DFT results

Formula & Space group & System & Functional & Remark & Result \\
\hline
surface reaction Si$_{2}$H$_{6}$(a) → SiH$_{3}$SiH$_{2}$(a) + H(a) on the Si termination of hexagonal MoSi$_{2}$(10$\bar{1}$1) & - & - & r²SCAN+rVV10//rev-vdW-DF2 & the same calculation in rev-vdW-DF2 missed its lab check; the saddle is mainly another motion than the bond's breaking & activation barrier from the adsorbed reactant 0.23 eV; energy of the transition state relative to the gas-phase reactant -0.13 eV \\
4H-SiC & - & substitutional Al impurity at the Si site (Al$_{Si}$), 4H polytype, charge 0, spin 1/2, on the hexagonal site of Si, about C1 symmetry, nucleus: Si with 4 C at 1.86 to 1.90 Å, 1.86 Å from the atom with the most spin & PBEsol on HSE06 geometries & the cell is far too small for this state; sensitive to the k-mesh & net spin on the atom (in its Voronoi cell) 0.005 electrons \\
gas-phase reaction SbMe2(nPr) → SbMe2 + nPr & - & - & ωB97M(2)//PBE0-D3(BJ) & - & bond dissociation enthalpy at 298 K 244.4 kJ/mol \\
adsorbed Mo monomer on Cu(110) stretched biaxially by 3% & - & - & transition-state theory on RPBE with r²SCAN+rVV10's prefactor & not checked against measurements; the adatom is metastable, as it's lower once it enters or rearranges the surface; only a scale, as the barrier is under 3 kT & rate per path of hopping in the easiest direction (400 °C) 1.2e+11 s⁻¹ \\
nitrided SiO2 on the polar faces of 4H-SiC & - & O atom (bonded to 2 Si at 1.64 to 1.67 Å with an angle of 122°; 4.5 Å from the defect's centre; 0.9 Å into the amorphous SiO2 from the interface at the Si face (0001) of 4H-SiC) at an O vacancy (charge 0; 3.0 Å into the amorphous SiO2 from the interface at the Si face (0001) of 4H-SiC) in a stack & r²SCAN ΔSCF on HSE06 geometries & atoms' shifts narrowly missed their lab check; one small model of the interface & core-level O 1s binding-energy shift (relative to the mean line inside the amorphous SiO2 without the defect) -0.67 eV \\
CaTiO$_{3}$ perovskite & - & (111) film at +2% biaxial strain, space group Pc, pseudocubic axes a ≤ b ≤ c, single domain at 0 K and fixed strain & r²SCAN+rVV10 with PBEsol's Born charges and ε∞ & this method missed its lab check; seems to include a switch that may be irreversible; the cell is polar, so this may be a frozen ferroelectric's response; r2SCAN+rVV10 overestimates undoped CaTiO3's permittivity & permittivity between fields of ±1 MV/cm (normal to the film) 280; polarization induced by 1 MV/cm (normal to the film, in the stiffer sense) 24.53 μC/cm²; energy density stored at 1 MV/cm (normal to the film, in the stiffer sense) 11.38 J/cm³ \\
hydroxylated α-cristobalite SiO$_{2}$(101) (single silanols, 4.9 OH/nm²) & - & reaction O-GaMe2* + NH2 → O-GaMe(CH2)* + NH3 (hydrogen abstraction by a radical; following O-H* + GaMe3 → O-GaMe2* + CH4; the grafted Ga is bonded to one O and one OH of the surface), 1.63 nm² supercell & r²SCAN+rVV10 & not checked against measurements; a lower path may exist; depends by tenths of an eV on whether the radical is hydrogen-bonded; depends on whether the radical takes a hydrogen bond & activation barrier (from the adsorbed state) 0.65 eV; transition-state energy (relative to the separated reactants) 0.09 eV; reverse barrier (from the adsorbed products) 1.06 eV; overall barrier (largest rise from any state to a later one, desorption included) 0.67 eV \\
InGaZnO4 & P2/m & interstitial H next to interstitial O, Ga and Zn ordered in rows, charge 0, spin 1/2, about C1 symmetry, nucleus: Ga with 4 O at 1.82 to 1.86 Å, 1.82 Å from the atom with the most spin & PBEsol on HSE06 geometries & this charge is never the stable one & quadrupole coupling eQVzz/h of ⁶⁹Ga -13.8 MHz; net spin on the atom (in its Voronoi cell) -0.002 electrons \\
Cp adlayer on Si-terminated TaSi$_{2}$(10$\bar{1}$2) & - & surface cell area 1.53 nm² & rev-vdW-DF2 & - & work function (4.6 per nm²) 4.06 eV; mean Bader charge per adsorbate (4.6 per nm²) -0.73 e; work function (5.2 per nm²) 3.97 eV; mean Bader charge per adsorbate (5.2 per nm²) -0.63 e; work function (5.9 per nm²) 3.88 eV; mean Bader charge per adsorbate (5.9 per nm²) -0.77 e \\
silicon (100) surface in the 2×1 reconstruction with one hydrogen atom bonded to each dimer atom & - & C atom (in C3H8N; bonded to 2 H, N and C) of the adsorbed product of the step Si-H* + Hf(NEtMe)4 → Si-NEtMe* + HfH(NEtMe)3, at a coverage of 0.85/nm² & r²SCAN ΔSCF on r²SCAN+rVV10 geometries & not checked against measurements; the product may have lower forms & core-level C 1s binding-energy shift (relative to C bonded to 2 H, N and C in gaseous Hf(NEtMe)4) -0.68 eV; initial-state part of the C 1s shift (relative to C bonded to 2 H, N and C in gaseous Hf(NEtMe)4) 0.73 eV; final-state (screening) part of the C 1s shift (relative to C bonded to 2 H, N and C in gaseous Hf(NEtMe)4) -1.41 eV \\
a shorted capacitor of tetragonal (P4mm) BaTiO3 (001) between SrO-ended SrMoO3(001) electrodes & - & 17 cation planes thick, ending in TiO2, cubic perovskite SrMoO3 strained to fit the film, abrupt single-domain model, planes counted from the interface that the polarization points away from & r²SCAN+rVV10 & not checked against measurements & density of states at the Fermi level in cation plane 7 0.021 per eV per cation; density of states at the Fermi level in cation plane 8 0.00058 per eV per cation; density of states at the Fermi level in cation plane 9 0.071 per eV per cation; density of states at the Fermi level in cation plane 10 0.0016 per eV per cation; density of states at the Fermi level in cation plane 11 0.19 per eV per cation; density of states at the Fermi level in cation plane 12 0.0037 per eV per cation \\
nitrided SiO$_{2}$/Si(001) & - & N atom (bonded to 3 Si at 1.73 to 1.76 Å; 3.7 Å from the defect's centre; 0.3 Å into the amorphous SiO2 from the interface) at a regular Si-Si bond with added 2 F (charge 0; 1.3 Å into the Si from the interface) in a stack & r²SCAN ΔSCF on HSE06 geometries & atoms' shifts narrowly missed their lab check; one small model of the interface & core-level N 1s binding-energy shift (relative to the same atom without the defect) 0.16 eV \\
gaseous sulfur dioxide (SO2) & - & S atom (bonded to 2 O), in the isolated-molecule limit & r²SCAN on r²SCAN+rVV10 geometries & - & Bader charge of S (ground state) 2.36 e; Bader charge of S (with the core hole, counting its charge) 2.26 e \\
dissociation of adsorbed MoOCl$_{2}$ into MoOCl* and Cl* on Si-terminated Mo$_{3}$Si(110) & - & - & optB88-vdW//rev-vdW-DF2 & this method puts whole depositions too far uphill & reaction energy (each species adsorbed separately) -0.02 eV \\
amorphous In-Ga-Zn-O (In:Ga:Zn = 3:1:1) & - & O atom (bonded to 2 In and 1 Ga; to 2 In and 2 Ga without the defect; 3.57 Å from the defect) at interstitial H (charge +1; as a hydroxyl; nearest metals In at 2.5 Å, In at 2.8 Å, In at 2.9 Å, In at 3.1 Å and In at 3.1 Å) & r2SCAN meta-GGA & not checked against measurements; a learned potential made the glass; without the cell's charged background, about 0.2 eV higher per unit of positive charge; with the core hole its sign may differ & initial-state O 1s binding-energy shift (relative to its element's mean in the defect-free film) -0.26 eV; initial-state O 1s binding-energy shift (relative to the same atom without the defect) -0.22 eV \\
amorphous In-Ga-Zn-O (In:Ga:Zn = 4:1:1) & - & O atom (bonded to 2 Ga and 1 Zn; 2.53 Å from the defect) at an O vacancy holding one H (charge +1; as H on metal; the missing O was bonded to 3 In and 1 Ga; nearest metals In at 2.1 Å, Ga at 2.2 Å, In at 2.3 Å, In at 2.7 Å and Zn at 3.0 Å) & r2SCAN meta-GGA & such values missed their lab check; a learned potential made the glass & quadrupole coupling C_Q of ¹⁷O 4.79 MHz; field-gradient asymmetry η 0.47 \\
CH$_{3}$CH(CH$_{3}$)NCCH$_{2}$ adsorbed on the Al/Ni-terminated NiAl(110) surface & - & - & rev-vdW-DF2 & - & shortest bond from adsorbate C to surface Al 2.20 Å; shortest bond from adsorbate C to surface Ni 1.94 Å; shortest bond from adsorbate N to surface Al 1.95 Å; shortest bond from adsorbate N to surface Ni 2.10 Å; longest C-C bond length within the adsorbate 1.53 Å; longest C-N bond length within the adsorbate 1.50 Å \\
amorphous In-Zn-O with In:Zn = 1:5 & - & Zn atom (with a share of the trapped electrons; neighbours O at 1.90 and 2.08 Å; nearest metal Zn at 2.73 Å; 2.59 Å from the defect) at an O vacancy holding one H (charge -1; as H on metal; the missing O was bonded to 4 Zn; nearest metals Zn at 1.8 Å, Zn at 1.9 Å, Zn at 2.4 Å, Zn at 2.6 Å and Zn at 3.2 Å) & LAK ΔSCF on r²SCAN geometries & not checked against measurements; a learned potential made the glass; it may ionize in a larger cell; metals trap two of the electrons, and in HSE06 such forms are almost never as stable as charge +1; without the cell's charged background, about 0.2 eV higher per unit of positive charge & core-level Zn 2p binding-energy shift (relative to its element's mean in the defect-free film) -0.24 eV \\
amorphous In-Ga-Zn-O (In:Ga:Zn = 3:1:2) & - & O atom (neighbours Ga at 1.90 Å (which has 5 O), Zn at 1.91 Å (5 O), In at 2.08 Å (5 O); 2.57 Å from the defect) at an O vacancy (charge +2; the missing O was bonded to 3 In and 1 Zn; nearest metals In at 2.4 Å, In at 2.5 Å, In at 2.6 Å, Zn at 2.8 Å and In at 3.5 Å), spectrum broadened by 1 eV, photon energies calibrated using the experimental ZnO peak & r²SCAN with a full core hole & not checked against measurements; a learned potential made the glass & peak cross-section of the O K-edge absorption (1st of 3 peaks) 1.15 Mb; peak cross-section of the O K-edge absorption (2nd of 3 peaks) 0.61 Mb; peak cross-section of the O K-edge absorption (3rd of 3 peaks) 0.49 Mb \\
amorphous Ga-Zn-O with Ga:Zn = 1:1 & - & Zn atom (bonded to 5 O; 3.31 Å from the defect) at an O vacancy holding two H (charge 0; as two H on metals; the missing O was bonded to 2 Ga and 2 Zn; nearest metals Ga at 1.9 Å, Zn at 2.3 Å, Zn at 2.7 Å, Zn at 3.0 Å and Ga at 3.0 Å) & r2SCAN meta-GGA & not checked against measurements; a learned potential made the glass; with the core hole its sign may differ & initial-state Zn 1s binding-energy shift (relative to its element's mean in the defect-free film) 0.13 eV; initial-state Zn 1s binding-energy shift (relative to the same atom without the defect) 0.47 eV \\
amorphous fluorinated silicon oxide (SiOF) with 7 at.% fluorine (simulation cell Si$_{36}$F$_{8}$O$_{68}$) & - & one Cl2 molecule & PBE0-D3(BJ) on r²SCAN+rVV10 geometries & not checked against measurements; the glass is a bond-switching model & solution energy at the lowest site (from the free gas, negative if bound, median over 5 cells) -0.43 eV \\
Si–Si bond cleavage in the SiGe cluster model Si(GeH$_{3}$)$_{2}$(OH)-SiH$_{3}$ by F⁻ in aqueous solution & - & plus 3 explicit H2O, etchant conc. 1 M, proceeding associatively & r²SCAN-D4/SMD//B3LYP-D4 & this method missed its lab check & Gibbs energy of the reactant complex relative to the separated reactants (25 °C) 12.4 kJ/mol; Gibbs energy of the first transition state relative to the separated reactants (Si-F forms, 25 °C) 36.0 kJ/mol; Gibbs energy of the first intermediate relative to the separated reactants (adduct, 25 °C) 27.6 kJ/mol; Gibbs energy of the second transition state relative to the separated reactants (Si-Si breaks, 25 °C) 71.8 kJ/mol; Gibbs energy of the second intermediate relative to the separated reactants (with the bond broken and a new group on the center, 25 °C) 53.5 kJ/mol; Gibbs energy of the product complex relative to the separated reactants (25 °C) -54.6 kJ/mol \\
a-Ta$_{2}$O$_{5}$ with an OH site density of 4.7 sites/nm² & - & reaction O-H* + Hf(NMe2)4 → O-Hf(NMe2)3* + HNMe2 (Hf(NMe2)4 = tetrakis(dimethylamido)hafnium), 1.27 nm² supercell, gas pressure 10 Pa & transition-state theory on ωB97M-V//r²SCAN+rVV10 & not checked against measurements; an upper limit; one patch of a glass that a learned potential made; the slab has a lower form; with estimated vibrations & Arrhenius activation energy of desorption of the gaseous product (250 °C) 0.60 eV; log10 of the rate constant of desorption of the gaseous product in s⁻¹ (250 °C) 12.5 \\
bare Si$_{0.5}$Ge$_{0.5}$(100) slab with surface dimers buckled in a p(2 × 2) pattern & - & surface Si atom (bonded to 3 Ge, and to N of the adsorbate; 0.4 Å below the adsorbate-free surface's top heavy atom) beside reacted SiMe2(NMe2)2 (split into C4H12NSi (on Ge and Si) and C2H6N (on Si)), at a coverage of 0.82/nm² & r²SCAN+rVV10 & one random arrangement of the alloy; other products may be lower & shortest bond length Si-Ge 2.38 Å; longest bond length Si-Ge 2.46 Å; bond length Si-N (to the adsorbate) 1.74 Å \\
Cl loss from adsorbed MoO(OH)Cl$_{2}$ to give MoO(OH)Cl* and Cl* on β-Mo$_{2}$N(001) with Mo/N termination & - & - & rev-vdW-DF2 & this method puts whole depositions too far uphill & reaction energy (each species adsorbed separately) 0.18 eV \\
an extra Mg atom in amorphous Al2SiO5 & - & Fermi level at mid-gap & r2SCAN meta-GGA & not checked against measurements; a learned potential made the glass & most stable charge state 2 e \\
untwisted (0°) bilayer of PtS$_{2}$ atop HfS$_{2}$ under in-plane interlayer translation from AbC AbC to AbC BcA & - & stacking sequence read from the bottom up, capital letters denote anions, lattice-matched by strain & rev-vdW-DF2 & not checked against measurements; sensitive to the choice of valence shells & interlayer binding energy (in AbC AbC stacking) 20.40 meV/Å²; sliding barrier (out of AbC AbC stacking) 35.07 meV per unit cell; sliding barrier per area (out of AbC AbC stacking) 3.160 meV/Å²; sliding barrier (out of AbC BcA stacking) 5.91 meV per unit cell; peak interlayer shear stress (out of AbC AbC stacking) 660 MPa \\
CH$_{3}$CHC(O)CHCCHC* → CH$_{2}$CHC(O)CHCCHC* + H* on Ru(0001) & - & - & harmonic transition-state theory on r²SCAN+rVV10//rev-vdW-DF2 & the same calculation in rev-vdW-DF2 missed its lab check on barriers & log10 of the forward rate constant in s⁻¹ (200 °C) 10.7; log10 of the forward rate constant in s⁻¹ (300 °C) 11.1; log10 of the forward rate constant in s⁻¹ (400 °C) 11.3; log10 of the backward rate constant in s⁻¹ (300 °C, per site at unit coverages) 4.6 \\
GaN & P6$_{3}$mc & H replacing N at a screw-type threading dislocation with a c-type Burgers vector, Burgers vector b = [0001], ξ ∥ [0001], most stable core structure found, defect spacing of 10.4 Å along the dislocation line & r2SCAN meta-GGA & - & distance from H to its nearest atom (at the core, charge +1) 1.02 Å; Löwdin charge of H (at the core, charge +1) 0.28 e; Hirshfeld moment of H (at the core, charge +1) 0.01 μB; distance of its best site from the core's centre (charge +1) 0.7 Å; excess Voronoi volume of its best site in the clean core (charge +1) -3.9 % \\
m-ZrO$_{2}$ & - & vacancy-H pair (V$_{O}$–H$_{i}$), charge -2, spin 1/2, on the O site with 4 Zr at a mean 2.21 Å, about C1 symmetry, nucleus: Zr with 6 O at 2.11 to 2.29 Å, with the most spin & DD-PBE0 on HSE06 geometries & hardly checked against measurements for such a metal; the orbital term is left out, and may be large; the isotropic part lacks core polarization & axial ⁹¹Zr hyperfine coupling b (A∥ = a + 2b) 7.59 MHz \\
hydroxylated In$_{2}$O$_{3}$ (bixbyite) (111), 3.4 bridging OH/nm^2 & - & reaction O-H* + SnMe4 → O-SnMe3* + CH4 (first ligand exchange), 1.78 nm² surface cell & r²SCAN+rVV10 & this method missed its lab check on barriers & activation barrier (from the adsorbed state) 0.98 eV; transition-state energy (relative to the separated reactants) 0.24 eV; reverse barrier (from the adsorbed products) 1.28 eV; overall barrier (largest rise from any state to a later one, desorption included) 0.98 eV \\
dipolar dissociation (DD) channel e⁻ + SiH$_{3}$SiH → H⁻ + [Si(SiH$_{3}$)]⁺ + e⁻ (gas phase) & - & - & PBE0-D3(BJ)//ωB97X-D3(BJ) & not checked against measurements & thermochemical threshold energy at 0 K 10.23 eV \\